Crystal & Symmetry & Case & Theory & Result & experiment \\
\hline
D022 niobium trialuminide & I4/mmm, No. 139 & Na substituting for Al (Na_Al) (site 2 of 2), 6.67% Na & r²SCAN & lattice constant a 3.842 Å; lattice constant c 8.776 Å; mean distance from the doped site to its 12 nearest neighbours 2.884 Å; change in volume per atom 2.703 % & - \\
ZnO & I4/m & - & HSE & calculated smallest direct gap 2.772 eV & ZnO (wurtzite, P63mc): band gap 3.2 eV \\